First-principles data

SevenNet-0 (machine-learned potential) run on Fe3PtPdNi [Amm2], +0.8% [100] uniaxial strain finished: strain energy per atom = 0.381 meV/atom, applied uniaxial stress (σ > 0 for tension) = 1.147 GPa
EAM (force field) run on Fe3CoPt3Ni5 [Pmmm], +0.75% shear strain between [001] and [100] finished: strain energy per atom = 0.204 meV/atom, shear stress component = 0.744 GPa
PBE run on Al3GaS6 [R3], +2.25% uniaxial strain along [0001] finished: strain energy per atom = 4.110 meV/atom, applied uniaxial stress (σ > 0 for tension) = 3.293 GPa
rigid-ion Morse (force field) run on alpha-lithium aluminium oxide [R-3m], (0001) in-plane biaxial strain of +1.5%, no out-of-plane cell relaxation finished: strain energy per atom = 6.128 meV/atom, average in-plane stress (tensile positive) = 7.954 GPa
PET-OMAD-S (machine-learned potential) run on Ga4P3Sb [Amm2], +1.5% [100] uniaxial strain finished: strain energy per atom = 1.443 meV/atom, applied uniaxial stress (σ > 0 for tension) = 1.427 GPa
PBEsol run on YSc3O6 [R3], +0.8% [0001] uniaxial strain finished: strain energy per atom = 0.303 meV/atom, applied uniaxial stress (σ > 0 for tension) = 1.253 GPa
PBE run on InGa2AlO6 [Cm], -1.6% biaxial strain in the (001) plane finished: strain energy per atom = 5.498 meV/atom, average in-plane stress (tensile positive) = -4.734 GPa
MACE-MPA-0 (machine-learned potential) run on Ba4GaTaO8 [C2/m], +1.2% [100] uniaxial strain finished: strain energy per atom = 0.893 meV/atom, applied uniaxial stress (σ > 0 for tension) = 1.450 GPa
SevenNet-0 (machine-learned potential) run on KLaCd2O4 [P4/mmm], +0.5% [100] uniaxial strain finished: strain energy per atom = 0.121 meV/atom, applied uniaxial stress (σ > 0 for tension) = 0.460 GPa
MACE-MPA-0+D3(BJ) (machine-learned potential) run on Sn2GeSe6 [P-31m], ε_biax = +2.4% in the (0001) plane finished: strain energy per atom = 9.103 meV/atom, average in-plane stress (tensile positive) = 2.364 GPa
r2SCAN run on chalcopyrite silver aluminium diselenide [I-42d], ε_biax = -4.5% in the (100) plane finished: strain energy per atom = 18.88 meV/atom, average in-plane stress (tensile positive) = -2.768 GPa
r2SCAN+rVV10 run on Ga2TeSe [P6_3mc], (0001) in-plane biaxial strain of +3%, no out-of-plane cell relaxation finished: strain energy per atom = 16.01 meV/atom, average in-plane stress (tensile positive) = 2.898 GPa
MACE-MPA-0 (machine-learned potential) run on Pt4GeSi3 [Pm], -1.5% [010] uniaxial strain, lateral dimensions fixed finished: strain energy per atom = 2.675 meV/atom, applied uniaxial stress (σ > 0 for tension) = -3.737 GPa
PBE run on CsAuSe [Cmcm], +1.2% uniaxial strain along [100] finished: strain energy per atom = 0.437 meV/atom, applied uniaxial stress (σ > 0 for tension) = 0.318 GPa
MACE-MPA-0 (machine-learned potential) run on In2NAs [Pmn2_1], ε_biax = +3.6% in the (001) plane finished: strain energy per atom = 21.07 meV/atom, average in-plane stress (tensile positive) = 4.135 GPa
PBEsol run on wurtzite InN [P63mc], +3% biaxial strain in the (0001) plane finished: strain energy per atom = 19.83 meV/atom, average in-plane stress (tensile positive) = 6.871 GPa